## Zr5GaSn3 in #193
DFT-r2SCAN results
principal EFG component V_zz at the Ga site: 4.20 ×10²¹ V/m²
η of the EFG at Ga: 0.00
abs(C_Q) for Ga: 17.4 MHz
highest nuclear quadrupole resonance frequency of gallium: 8.69 MHz
principal EFG component V_zz at the Sn site: -8.99 ×10²¹ V/m²
η of the EFG at Sn: 0.77

## InPTe4 in #112
r2SCAN+rVV10 results
mean atoms-in-molecules (AIM) basin volume for In: 21.3 Å³
mean atoms-in-molecules (AIM) basin volume for P: 20.8 Å³
mean atoms-in-molecules (AIM) basin volume for Te: 44.1 Å³

## Sc2MgCrC in #123
DFT-r2SCAN results
Fermi-level DOS projected onto Sc 3d orbitals (per eV per Sc atom): 0.46
Fermi-level DOS projected onto Cr 3d orbitals (per eV per Cr atom): 0.33
Fermi-level DOS projected onto C 2p orbitals (per eV per C atom): 0.037

## Zr2CuAs3 in #115
DFT-r2SCAN results
mean Bader effective charge Q_B of Zr: 1.69 e
mean Bader effective charge Q_B of Cu: -0.09 e
mean Bader effective charge Q_B of As: -1.10 e

## Cu2HfTeSeS in #12
DFT-r2SCAN results
principal EFG component V_zz at the Hf site: -13.3 ×10²¹ V/m²
η of the EFG at Hf: 0.46
abs(C_Q) for Hf: 1081 MHz
highest nuclear quadrupole resonance frequency of hafnium: 226 MHz
principal EFG component V_zz at the Te site: -10.6 ×10²¹ V/m²
η of the EFG at Te: 0.70

## SrNi3Au2 in #191
DFT-r2SCAN results
N(E_F) including spin-orbit coupling: 0.71 per eV per atom

## K4FeSe4 in #137
r2SCAN+rVV10 results
electronic DOS at the Fermi energy: 0.40 per eV per atom

## NiPd6Zn in #123
DFT-r2SCAN results
remark: metallic, and in good metals electrons carry most of the heat
Pugh's ratio B/G: 3.57
speed of sound (longitudinal): 4.67 km s⁻¹
shear wave velocity: 2.11 km s⁻¹
average sound velocity: 2.38 km s⁻¹
Debye temperature θ_D: 292 K
minimum lattice thermal conductivity: 0.84 W/(m·K)

## Pt3Cu2Au in #164
DFT-r2SCAN results
principal EFG component V_zz at the Cu site: -2.51 ×10²¹ V/m²
η of the EFG at Cu: 0.00
abs(C_Q) for Cu: 13.4 MHz
highest nuclear quadrupole resonance frequency of copper: 6.68 MHz

## ZnMnF4 in Pnc2
r2SCAN+U shifted to the HSE06 gap results
index of refraction for a-polarized light (589 nm): 1.53
n_b(589 nm): 1.52
index of refraction for c-polarized light (589 nm): 1.52

## Gd3Cu3Sb4 in #220
DFT-r2SCAN results
N_V (300 K): 3.2e+19 per cm³
spacing between the uppermost valence band and the next one of like spin: 0.00 eV
splitting between the highest spin-up and highest spin-down valence states: 0.04 eV

## K2LiInMo3O12 in #4
DFT-r2SCAN results
band gap pressure coefficient: -12.0 meV/GPa
calculated change in band gap per unit volumetric strain: 0.45 eV
calculated hydrostatic deformation potential of the lowest direct gap (dE/d ln V): 0.26 eV
bulk modulus B: 37.7 GPa

## C13H12N4O7 in P-1
r2SCAN+rVV10 shifted to the HSE06 gap results
refractive index n (λ → ∞): 1.86
optical permittivity ε_opt: 3.45
589 nm refractive index: 1.97
optical anisotropy Δn in the long-wavelength limit: 0.617
birefringence Δn at 589 nm: 0.773
V_d: 7.6

## Ba2Rh3PdSb4 in #115
DFT-r2SCAN results
Ba 5p orbital occupancy per atom: 6.0
barium 5p band centre (filled states only, Fermi level at zero): -13.30 eV
Rh 4d orbital occupancy per atom: 8.6
rhodium 4d band centre (filled states only, Fermi level at zero): -2.27 eV
Pd 4d orbital occupancy per atom: 9.4
palladium 4d band centre (filled states only, Fermi level at zero): -3.18 eV

## Ni2Pd3Cu in #123
DFT-r2SCAN results
site-projected magnetic moment of Ni: 1.00 μB

## La12AlGe5 in #71
DFT-r2SCAN results
principal EFG component V_zz at the Al site: -1.66 ×10²¹ V/m²
η of the EFG at Al: 0.85
abs(C_Q) for Al: 5.89 MHz
highest nuclear quadrupole resonance frequency of aluminum: 1.60 MHz